Simulation summary

formula	space group	case	functional	remark	result
InAs	F-43m	under a constant hydrostatic tension of 2 GPa, in tension along [100], other stresses relaxed, stress and strain counted from the hydrostatic state	r2SCAN	-	lowest vibrational frequency of a small supercell strained 30% in tension (rigid translations removed, imaginary shown as negative) 1.03 THz
ZrB$_{2}$	P6/mmm	Sn$_\text{i}$ diffusion	PBEsol on r2SCAN geometries	not checked against measurements; may not be converged with the cell's size; a lower path may be missing	formation energy of the highest transition state for Sn migration, referenced to bulk Sn 15.69 eV